Calculated properties

Task: estimate the r²SCAN result for Zn5SSe2Te2 (space group I4mm).
Answer: cell volume per atom 22 Å3/atom

Q: What does GGA-PBEsol give for CaAuZn2Si (space group I4mm) (remark: without LO-TO splitting)?
A: The highest phonon wavenumber at q = 0 (without LO–TO splitting) is 342 cm⁻¹.

Task: estimate the GGA-PBEsol result for RbKTe (space group P4/nmm).
Answer: Hill-averaged shear modulus G_H 6.58 GPa, Hill Young's modulus E_H 16.94 GPa, single-crystal elastic constant C11 22.15 GPa, single-crystal elastic constant C12 5.16 GPa and single-crystal elastic constant C13 10.15 GPa

Task: estimate the LDA result for TiSiC2 (space group #160) ((0001) biaxial strain, ε = +1%).
Answer: cell volume per atom 11 Å3/atom

Task: estimate the GGA-PBEsol result for Na2Li2HfO4 (space group #12) (remark: doubtful).
Answer: orientationally averaged effective hole mass (harmonic average) 1.327 m_e

Task: estimate the HSE result for YNb2Ru3 (space group #123).
Answer: near-Fermi-level density of states (DOS, window half-width ≈ 0.4 eV) 0.487 states/eV per atom

Task: estimate the SCAN result for double perovskite LiBa2ReO6.
Answer: formation energy from the elements -2.6 eV atom⁻¹

Q: What does HSEsol give for Zn2N (space group #58)?
A: The near-Fermi-level density of states (DOS, window half-width ≈ 0.2 eV) is 0.322 states/eV per atom.